{"formula": "Ti3Zn2Ga", "sg": "P4/mmm, tetragonal", "xc": "r2SCAN meta-GGA", "mean atomic volume [Å³ per atom]": 15}
{"formula": "Cd3HgSTe3", "sg": "P3m1, trigonal", "case": "[11-20] axis strained uniaxially by -0.5%", "xc": "SOGGA11-X", "mean atomic volume [Å³ per atom]": 33}